Crystal; System; Functional; Remark; Result
adsorbed W cluster of size n = 4 on Ru(0001); lowest form found, unreacted with the surface; r2SCAN+rVV10; this method missed its lab check; "binding energy per atom against isolated adatoms (positive if bound) 0.00 eV; energy to detach one atom as an isolated adatom 0.04 eV; energy per atom relative to the bulk metal 1.52 eV; binding energy per atom against free atoms (positive if bound) 6.83 eV; energy to split into adsorbed clusters of 2 and 2 atoms 0.49 eV"
adsorbed platinum cluster of 5 atoms on clean TiN(100); lowest form found, unreacted with the surface; r2SCAN+rVV10; "this method missed its lab check; a larger cell may hold a lower, longer shape"; "binding energy per atom against isolated adatoms (positive if bound) 0.72 eV; energy to detach one atom as an isolated adatom 0.78 eV; energy per atom relative to the bulk metal 1.09 eV; binding energy per atom against free atoms (positive if bound) 5.02 eV; energy to split into adsorbed clusters of 3 and 2 atoms 1.09 eV"
a 3-atom Sb cluster on Si(111), with one CH3 on each top Si atom; lowest form found, unreacted with the surface; rev-vdW-DF2; "the same calculation in r2SCAN+rVV10 missed its lab check; may include a change of the surface itself"; "binding energy per atom against isolated adatoms (positive if bound) 1.86 eV; energy to detach one atom as an isolated adatom 2.32 eV; binding energy per atom against free atoms (positive if bound) 2.01 eV"